Computed values

At the r2SCAN on HSE06 geometries level, S on C's site next to vanadium (V, which isn't a vacancy) on Si's site in 4H-SiC (P63mc) (4H polytype, charge +2, spin 1/2, on the quasi-cubic site of C and the quasi-cubic site of Si, about Cs symmetry, nucleus: C with 4 Si at 1.86 to 1.89 Å, 4.01 Å from the atom with the most spin, mean of 2 alike) (remark: in a test radical the isotropic part was over 25% off the all-electron value) shows an isotropic ¹³C hyperfine coupling constant of 9.04 MHz and a b(¹³C) (where A∥ = a + 2b) of 1.11 MHz. At the r2SCAN on HSE06 geometries level, the B–Sn complex (B_C–Sn_C) in cubic diamond (C) (charge 0, spin 1/2, about C3v symmetry, nucleus: C with 4 C at 1.52 to 1.54 Å, 3.62 Å from the atom with the most spin, mean of 3 alike) (remark: in a test radical the isotropic part was over 25% off the all-electron value) shows an isotropic ¹³C hyperfine coupling constant of 16.3 MHz and a b(¹³C) (where A∥ = a + 2b) of 2.37 MHz.